Computed values

When substitutional W on the In site adjacent to substitutional Sn on the Ga site in monoclinic InGaZnO₄ (IGZO) (No. 10) (with its cations ordered, on the In site with 6 O neighbours at a mean 2.19 Å, net spin 1 μB at charge +3 and 2 μB at charge +2) is calculated with HSE06 (remark: the same atoms are lower as another defect; the pair isn't bound at some charges; from an extrapolated curve; such values missed their lab check), the relaxation energy in charge state +2, from the equilibrium geometry of charge state +3 is 0.95 eV and the Huang–Rhys factor in charge state +2, starting from the geometry of charge state +3 is 27. When substitutional In on the Ga site adjacent to substitutional Fe on the Ga site in GaN (gallium nitride) (net spin 5 μB at charge 0 and 4 μB at charge -1, in a metastable form at charge -1) is calculated with HISS (remark: such barriers missed their lab check, and real ones can be far lower), the classical thermal barrier for electron capture from the 1D configuration-coordinate model, starting charge state 0 is 0.20 eV, the ΔEb for e⁻ capture (Marcus), initial charge state 0 is 0.17 eV, the classical barrier for hole capture at charge state -1 (configuration-coordinate diagram) is 1.92 eV and the Marcus-theory energy barrier to hole capture, initial charge -1 is 1.92 eV. When an O atom (bonded to 1 Zn at 2.01 Å and 3 In at 2.15 to 2.27 Å; 1.5 Å from the defect's centre; 3.4 Å into the amorphous In3GaZn2O8 from the interface) at an O vacancy (charge 0; 4.0 Å into the amorphous In3GaZn2O8 from the interface) in a stack of bilayer of a-HfO₂ on top of a-In₃GaZn₂O₈ is calculated with HSE06 (remark: one small model of the interface; includes a wider rearrangement of the stack; atoms move off their sites; the defect has rebonded away from its first site), the O IAO charge (ground state) is -0.94 e. When a substitutional Cr impurity in cubic C (carbon) (No. 227) (net spin 2 μB at charge 0 and 1 μB at charge -1) is calculated with HISS, the mass-weighted lattice relaxation ΔQ between the 0 and -1 charge states is 0.17 amu^½ Å and the largest atomic displacement between the 0 and -1 charge states is 0.01 Å. We ran LAK on r2SCAN geometries on a Ga atom (bonded to 5 O; to 4 O without the defect; 3.44 Å from the defect) at an O vacancy (charge +2; the missing O was bonded to 2 In and 2 Zn; nearest metals Zn at 1.8 Å, Zn at 2.0 Å, In at 2.4 Å, In at 2.4 Å and Ga at 3.1 Å) in amorphous multicomponent oxide with In, Ga and Zn cations in a mole ratio of 5:1:3 (remark: such values missed their lab check; a learned potential made the glass; includes a lasting rearrangement of the glass) and found that its ⁷¹Ga QCC (C_Q) is 12.8 MHz. We ran HISS on an N dangling bond (backed by three Ga) with Se in place of the N near the interface of Al2O3 on Al0.25Ga0.75N(0001) (1.2 Å into the Al0.25Ga0.75N from interface 2, the N face, (000-1), of Al0.25Ga0.75N against Al2O3) (remark: one site in one model; not checked against measurements) and found that its passivation reaction energy (negative if exothermic) exchanging atoms with trigonal Se and N2 molecules (Fermi level at mid-gap of Al0.25Ga0.75N) is -1.43 eV. We ran RPBE//r2SCAN+rVV10 on the etch step (*O)SiF3 + *Si-F → *O-*Si + SiF4(g) (SiF4 leaving, with a neighbour's F; once the site has reacted with 1 HF) on α-quartz SiO₂(0001) at a coverage of 9.7 F nm⁻² (1.44 nm² cell) (remark: not checked against measurements; the atom is taken from another neighbour than the equation's) and found that its reaction energy (to the separated products, at the best site found) is 1.12 eV. We ran ωB97M-V/SMD//B3LYP-D4 on the reaction in which H₂O₂ in water oxidizes the indium–phosphorus bond of the InP model cluster In(OH)₂(H₂O)-PH₂ (4 further explicit waters, etchant at 1 mol/L, an alternative to the lowest path found, multistep oxidation) (remark: this method missed its lab check; probably too high, as this functional overestimates saddles with a long O-O bond; the metal has fewer neighbors than in many solids, so may react far more easily than its film; the metal may hold too few waters; ωB97M-V's barriers on metals are below measured ones) and found that its Gibbs free energy barrier at 25 °C (largest rise from the reactants or any preceding minimum) is 120.9 kJ/mol. We ran rev-vdW-DF2 on the reaction SiH3CH3* → CH3* + SiH3* on Co/Si-terminated CoSi(100) precovered with 1.9 (EtCp) per nm² (1.56 nm² cell) (remark: not checked against measurements; it may split as it lands) and found that its ΔE_rxn (species adsorbed separately) is -0.17 eV. When cleavage along the (110) plane of cubic AlP (aluminum phosphide) (No. 216) (cut between atomic planes 1.94 Å apart, with Al and P outermost on both sides) is calculated with r²SCAN (remark: not checked against measurements), the ideal work of separation to form two surfaces relaxed with (1×1) periodicity is 2.09 J m⁻², the unrelaxed work of separation (both surfaces combined) is 3.17 J m⁻², the critical cleavage stress σc for rigid separation is 20.4 GPa, the separation δ at maximum traction is 0.64 Å and the ideal work of separation per severed bond (no relaxation) is 2.10 eV. We ran r2SCAN+rVV10 on polar orthorhombic Hf₀.₅Zr₀.₅O₂ (space group 29) with cation-site Gd at 12.5% and compensating O vacancies on 3.12% of the O sublattice ((001) film at -2% biaxial strain, one quasi-random Hf14Zr14Gd4O62 cell, lowest unconstrained path found for polarization reversal in 32 formula units) (remark: not checked against measurements) and found that its polarisation switching barrier is 52.9 meV per formula unit. When Ge diffusion via vacancies in hexagonal Ti₃SiC₂ (titanium silicon carbide) (No. 194) (on Si's site, paired with a vacancy of Si) is calculated with r²SCAN (remark: not checked against measurements; activation energies built on it missed their lab check), the Em in the (001) plane is 0.67 eV and the maximum saddle-point energy of the dopant-moving jumps, with the lowest dopant–vacancy pair as zero is 0.67 eV. We ran r²SCAN on interfacial Zr at coincident Mo(110)/3C-SiC(111) (Si-terminated) (one solute atom per 0.84 nm², matched at 6:5 surface cells, rotated by 19.5°, SiC strained by 2.3% and 0.2%) (remark: not checked against measurements; an idealized interface, with no sites tried inside the SiC; includes a transfer of charge that parted faces wouldn't have) and found that its solute free-surface segregation energy, SiC fracture surface vs bulk Mo substitutional site (negative if favourable) is -0.12 eV. We ran transition-state theory with Eckart tunneling on CCSD(T)//ωB97X-D3(BJ) on the protolytic elimination of HI from SiH₂I₂ + CH₃CH(CH₃)OH to form SiH₂IOCH(CH₃)₂ in the gas phase (remark: the same calculation in ωB97M-V missed its lab check on rates; its basis overbinds saddles with such heavy atoms, so the barrier is probably too low) and found that its decadic logarithm of the reaction rate constant in cm³ per molecule per second at 100 °C in the high-pressure limit is -18.4, its decadic logarithm of the reaction rate constant in cm³ per molecule per second at 200 °C in the high-pressure limit is -17.8, its decadic logarithm of the reaction rate constant in cm³ per molecule per second at 300 °C in the high-pressure limit is -17.4 and its decadic logarithm of the reaction rate constant in cm³ per molecule per second at 400 °C in the high-pressure limit is -17.1. When an O atom (bonded to 4 In; 3.21 Å from the defect) at an O vacancy holding one H (charge +1; as H on metal; the missing O was bonded to 2 In and 1 Zn; nearest metals Zn at 1.8 Å, In at 2.1 Å, In at 2.6 Å, In at 3.7 Å and Zn at 3.8 Å) in amorphous indium-zinc oxide (2:1 In:Zn) is calculated with LAK on r2SCAN geometries (remark: such values missed their lab check; a learned potential made the glass; includes a lasting rearrangement of the glass), the ¹⁷O quadrupolar coupling constant C_Q is -2.51 MHz. When MoOCl₃* dissociation to MoCl₃* + O* on Al/Mo(110) with 14.3 Al atoms/nm² (1.12 nm² cell) is calculated with harmonic transition-state theory on optB88-vdW//rev-vdW-DF2 (remark: the same calculation in rev-vdW-DF2 missed its lab check on clean surfaces' barriers; it may split as it lands; may be too fast, as any rise to the separated fragments isn't counted; further bonds break past the saddle), the lg(k_fwd/s⁻¹) at 200 °C is 10.3, the lg(k_fwd/s⁻¹) at 300 °C is 10.7 and the lg(k_fwd/s⁻¹) at 400 °C is 11.0. When a surface Hf atom (bonded to 7 O, and to Cl of the adsorbate; 3.3 Å below the adsorbate-free surface's top heavy atom) beside intact adsorbed SiMeCl3 on amorphous HfO₂ with 6.7 OH groups/nm² (coverage 0.84 per nm²) is calculated with r2SCAN+rVV10 (remark: one small patch, and a learned potential made the glass; at best metastable, as a reacted form is lower; a bond of the surface opens), the length of the shortest hafnium–oxygen bond is 2.04 Å, the distance from Hf to its farthest bonded O neighbor is 2.36 Å and the Hf–Cl(ads) bond length is 3.02 Å. When the reaction As-Se + H2 → As-H + H-Se of one molecule with one As-Se bond in amorphous As2Se3 (at one 2.52 Å bond picked for a low product, with the attacked As bonded to 3 Se, and the leaving Se to 2 As at an angle of 87° to the bond) is calculated with transition-state theory on r2SCAN+rVV10 (remark: not checked against measurements; a learned potential made the glass; no tunnelling or back reaction), the log10 prefactor (s⁻¹, incl. ZPE term, 25 °C) is 13.1, the log10 rate coefficient (s⁻¹, molecule already at the bond, 400 °C) is 2.5, the log10 of the reaction rate per bond in s⁻¹ at 400 °C, in equilibrium with the gas at 1 bar is -2.9, the log10 prefactor (s⁻¹, incl. ZPE term, 400 °C) is 12.1, the log10 rate coefficient (s⁻¹, molecule already at the bond, 900 °C) is 6.2 and the log10 of the reaction rate per bond in s⁻¹ at 900 °C, in equilibrium with the gas at 1 bar is 1.3. When the etch step (*Ge)2GeI2 → the surface without it + GeI2(g) (GeI2 leaving; once the site has reacted with 1 HI) on mono-H-terminated Ge(111), one H per top-layer Ge (1.25 nm² cell) is calculated with rev-vdW-DF2//r2SCAN+rVV10 (remark: r2SCAN+rVV10 missed its lab check on barriers; the product is barely a minimum; the saddle may be that of another motion), the reverse reaction barrier with the products still adsorbed is 0.00 eV. When AlH(CH₃)₂* → Al(CH₃)₂* + H* over Al-terminated Al₃Ta(110) in the presence of 8.6 CH₃O per nm² (1.4 nm² cell) is calculated with harmonic transition-state theory on rev-vdW-DF2 (remark: this method missed its lab check on clean surfaces' barriers; the surface itself rearranges; the layer rearranges into a higher form than its reference, and a lower one may exist; an adsorbed state may be short-lived; the layer has a lower arrangement that the search missed; the barrier may be too low, as DFT didn't follow the whole path), the lg(k_fwd/s⁻¹) at 200 °C is 6.7, the lg(k_fwd/s⁻¹) at 300 °C is 7.7 and the lg(k_fwd/s⁻¹) at 400 °C is 8.4. When Co on Si's site in Si2N2O (Cmc21) (charge -2, spin 3/2, about C1 symmetry, nucleus: N with 2 Si at 1.64 to 1.65 Å and 1 Co at 1.95 Å, 1.95 Å from the atom with the most spin) is calculated with HSE06, the ¹⁴N principal hyperfine coupling constant (smallest in magnitude) is 2.54 MHz, the ¹⁴N principal hyperfine coupling constant (middle by magnitude) is 3.22 MHz, the largest-magnitude principal component of the nitrogen-14 hyperfine interaction is 5.29 MHz and the core-polarization contribution to the ¹⁴N isotropic hyperfine coupling constant is -0.61 MHz. When AlSe/ZrS₂ bilayer with AlSe in the GaSe structure on top, antiparallel, AbC AccA stacking (sites lettered from the bottom, anions in capitals, strained to a common lattice) is calculated with rev-vdW-DF2 (remark: not checked against measurements), the vacuum-aligned VBM (upper-side vacuum) is -6.037 eV and the CBM vs. vacuum (top surface) is -5.349 eV. When molybdenum atoms randomly occupying tantalum lattice sites in cubic Ta (tantalum) (No. 229) (3.0 per 100 lattice sites) is calculated with PBEsol, the closest Mo···Mo contact is 2.79 Å, the minimum interatomic distance r_min for Mo-Ta pairs is 2.75 Å and the closest Ta···Ta contact is 2.79 Å. When gaseous SiF2Br2 (name: dibromodifluorosilane) is calculated with binary-encounter-Bethe (BEB) theory on G0W0 levels//ωB97X-D3(BJ) (remark: not checked against measurements), the electron-impact total ionization cross section (TICS) at 100 eV is 11.8 Å², the electron-impact total ionization cross section (TICS) at 200 eV is 9.51 Å², the electron-impact total ionization cross section (TICS) at 500 eV is 5.68 Å² and the electron-impact total ionization cross section (TICS) at 1000 eV is 3.47 Å².